{"compound": "monoclinic MnSO3·3H2O", "measured": "MnSO3(H2O)3 (gravegliaite, Pnma): refractive index = 1.636 (single crystal, at 589 nm, greatest principal value)", "method": "r2SCAN+U+rVV10 and HSE06", "electronic permittivity": 2.58, "ionic permittivity": 3.40, "refractive index": 1.61, "birefringence": 0.045, "reflectance below the gap": 0.054, "electronic polarisability [Å³ per formula unit]": 10.3}
{"compound": "orthorhombic VCrZnO4", "space_group": "Imma, #74", "method": "DFT-HSE06", "electronic permittivity": 4.45, "refractive index": 2.11, "birefringence": 0.064, "reflectance below the gap": 0.127, "electronic polarisability [Å³ per formula unit]": 9.36}
{"compound": "LiErS2", "space_group": "R-3m", "method": "DFT-HSE06", "electronic permittivity": 5.18, "refractive index": 2.28, "birefringence": 0.181, "reflectance below the gap": 0.152, "electronic polarisability [Å³ per formula unit]": 11.1}
{"compound": "monoclinic MoOF4", "space_group": "P2_1/c, #14", "method": "r2SCAN and r2SCAN+rVV10", "electronic permittivity": 2.46, "ionic permittivity": 2.10, "refractive index": 1.57, "birefringence": 0.029, "reflectance below the gap": 0.049, "electronic polarisability [Å³ per formula unit]": 6.59}
{"compound": "tetragonal Ba8As5F", "space_group": "I-4, #82", "method": "r2SCAN and r2SCAN+rVV10", "remark": "has imaginary modes", "electronic permittivity": 8.03, "refractive index": 2.83, "birefringence": 0.135, "reflectance below the gap": 0.229, "electronic polarisability [Å³ per formula unit]": 79.4, "highest polar longitudinal frequency [cm-1]": 181}
{"compound": "rhombohedral Ba4Se3S", "space_group": "R-3m, #166", "method": "DFT-HSE06", "electronic permittivity": 4.59, "refractive index": 2.14, "birefringence": 0.001, "reflectance below the gap": 0.132, "electronic polarisability [Å³ per formula unit]": 36.6}
{"compound": "monoclinic NiLi2O3", "space_group": "C2/m, #12", "method": "r2SCAN+U", "electronic permittivity": 6.59, "ionic permittivity": 9.21, "refractive index": 2.57, "birefringence": 0.611, "reflectance below the gap": 0.193, "electronic polarisability [Å³ per formula unit]": 7.34}
{"compound": "monoclinic Rb2GeS3", "space_group": "C2/m, #12", "method": "r2SCAN and r2SCAN+rVV10", "electronic permittivity": 3.47, "ionic permittivity": 3.39, "refractive index": 1.86, "birefringence": 0.145, "reflectance below the gap": 0.091, "electronic polarisability [Å³ per formula unit]": 19.4}
{"compound": "trigonal Zn2SrF6", "space_group": "P-31m, #162", "method": "DFT-r2SCAN", "electronic permittivity": 2.18, "ionic permittivity": 5.26, "refractive index": 1.48, "birefringence": 0.023, "reflectance below the gap": 0.037, "electronic polarisability [Å³ per formula unit]": 8.59}
{"compound": "monoclinic BaThP2O8", "space_group": "C2/c, #15", "method": "DFT-HSE06", "electronic permittivity": 3.04, "refractive index": 1.74, "birefringence": 0.091, "reflectance below the gap": 0.074, "electronic polarisability [Å³ per formula unit]": 15.7}
{"compound": "CaBi2F12", "space_group": "P-1", "method": "DFT-HSE06", "electronic permittivity": 2.25, "refractive index": 1.50, "birefringence": 0.014, "reflectance below the gap": 0.040, "electronic polarisability [Å³ per formula unit]": 15.5}
{"compound": "monoclinic TaMn2Ba3O9", "space_group": "C2/m, #12", "method": "r2SCAN+U and HSE06", "remark": "has imaginary modes", "electronic permittivity": 7.22, "refractive index": 2.69, "birefringence": 0.873, "reflectance below the gap": 0.209, "electronic polarisability [Å³ per formula unit]": 31.1, "highest polar longitudinal frequency [cm-1]": 717}
{"compound": "rhombohedral MnAg2TeO6", "space_group": "R3, #146", "method": "r2SCAN+U and HSE06", "electronic permittivity": 5.10, "ionic permittivity": 6.70, "refractive index": 2.26, "birefringence": 0.170, "reflectance below the gap": 0.149, "electronic polarisability [Å³ per formula unit]": 17.6}
{"compound": "hexagonal CrPt3O8", "space_group": "P6_3mc, #186", "method": "DFT-HSE06", "electronic permittivity": 9.95, "refractive index": 3.15, "birefringence": 0.555, "reflectance below the gap": 0.269, "electronic polarisability [Å³ per formula unit]": 24.7}
{"compound": "rhombohedral RhKF6", "space_group": "R-3, #148", "method": "DFT-HSE06", "electronic permittivity": 2.55, "refractive index": 1.60, "birefringence": 0.022, "reflectance below the gap": 0.053, "electronic polarisability [Å³ per formula unit]": 9.33}
{"compound": "hexagonal K2S2", "space_group": "P-62m, #189", "method": "DFT-HSE06", "electronic permittivity": 2.94, "refractive index": 1.71, "birefringence": 0.219, "reflectance below the gap": 0.069, "electronic polarisability [Å³ per formula unit]": 11.2}
{"compound": "monoclinic AgB4O6F", "space_group": "C2, #5", "method": "DFT-HSE06", "electronic permittivity": 2.43, "refractive index": 1.56, "birefringence": 0.159, "reflectance below the gap": 0.048, "electronic polarisability [Å³ per formula unit]": 10.7}
{"compound": "ilmenite-type ZnGeO3", "space_group": "R-3", "method": "DFT-HSE06", "electronic permittivity": 3.81, "refractive index": 1.95, "birefringence": 0.045, "reflectance below the gap": 0.104, "electronic polarisability [Å³ per formula unit]": 5.69}
{"compound": "BaLaGa3O7", "space_group": "Cmm2", "method": "DFT-r2SCAN", "electronic permittivity": 3.46, "ionic permittivity": 8.24, "refractive index": 1.86, "birefringence": 0.032, "reflectance below the gap": 0.091, "electronic polarisability [Å³ per formula unit]": 19.5}
{"compound": "rhombohedral NbLaCa2O6", "space_group": "R3, #146", "method": "DFT-r2SCAN", "electronic permittivity": 4.15, "ionic permittivity": 17.0, "refractive index": 2.04, "birefringence": 0.050, "reflectance below the gap": 0.117, "electronic polarisability [Å³ per formula unit]": 17.6}
{"compound": "monoclinic W2ScAgO8", "space_group": "C2/c, #15", "method": "DFT-r2SCAN", "electronic permittivity": 5.18, "ionic permittivity": 11.2, "refractive index": 2.27, "birefringence": 0.144, "reflectance below the gap": 0.152, "electronic polarisability [Å³ per formula unit]": 20.5}
{"compound": "ZnCr2VO6", "space_group": "P1", "method": "r2SCAN+U and HSE06", "electronic permittivity": 5.35, "ionic permittivity": 9.66, "refractive index": 2.31, "birefringence": 0.110, "reflectance below the gap": 0.157, "electronic polarisability [Å³ per formula unit]": 14.0}
{"compound": "orthorhombic SnCa2GeN4", "space_group": "Pmn2_1, #31", "method": "DFT-HSE06", "electronic permittivity": 5.09, "refractive index": 2.26, "birefringence": 0.210, "reflectance below the gap": 0.149, "electronic polarisability [Å³ per formula unit]": 16.7}
{"compound": "MnCr2TiO6", "space_group": "R3", "method": "DFT-HSE06", "electronic permittivity": 5.29, "refractive index": 2.30, "birefringence": 0.042, "reflectance below the gap": 0.155, "electronic polarisability [Å³ per formula unit]": 14.4}
{"compound": "Ag3SiF7", "space_group": "Cm", "method": "DFT-HSE06", "electronic permittivity": 2.61, "refractive index": 1.62, "birefringence": 0.075, "reflectance below the gap": 0.056, "electronic polarisability [Å³ per formula unit]": 11.9}
{"compound": "triclinic Co2GeO3", "space_group": "P-1, #2", "method": "r2SCAN+U and HSE06", "electronic permittivity": 5.04, "ionic permittivity": 6.13, "refractive index": 2.24, "birefringence": 0.274, "reflectance below the gap": 0.147, "electronic polarisability [Å³ per formula unit]": 10.3}
{"compound": "trigonal Mg4Sb2O9", "space_group": "P-3c1, #165", "method": "DFT-r2SCAN", "electronic permittivity": 3.38, "ionic permittivity": 5.86, "refractive index": 1.84, "birefringence": 0.006, "reflectance below the gap": 0.087, "electronic polarisability [Å³ per formula unit]": 17.1}
{"compound": "tetragonal SrSe3", "space_group": "P-42_1m, #113", "method": "DFT-HSE06", "electronic permittivity": 7.48, "refractive index": 2.73, "birefringence": 0.047, "reflectance below the gap": 0.216, "electronic polarisability [Å³ per formula unit]": 16.7}
{"compound": "tetragonal CdMgTe2", "space_group": "I-42d, #122", "method": "DFT-HSE06", "electronic permittivity": 5.87, "refractive index": 2.42, "birefringence": 0.003, "reflectance below the gap": 0.173, "electronic polarisability [Å³ per formula unit]": 20.1}
{"compound": "matlockite-type CaHBr", "method": "r2SCAN and r2SCAN+rVV10", "electronic permittivity": 3.74, "ionic permittivity": 4.29, "refractive index": 1.93, "birefringence": 0.024, "reflectance below the gap": 0.101, "electronic polarisability [Å³ per formula unit]": 6.58}
{"compound": "monoclinic C4H8Cl2GeO2", "space_group": "C2/c, #15", "method": "r2SCAN and r2SCAN+rVV10", "electronic permittivity": 2.92, "ionic permittivity": 2.72, "refractive index": 1.71, "birefringence": 0.045, "reflectance below the gap": 0.069, "electronic polarisability [Å³ per formula unit]": 17.4}
{"compound": "tetragonal CsN3", "space_group": "I4/mcm", "method": "DFT-r2SCAN", "electronic permittivity": 2.54, "ionic permittivity": 3.15, "refractive index": 1.59, "birefringence": 0.171, "reflectance below the gap": 0.053, "electronic polarisability [Å³ per formula unit]": 7.08}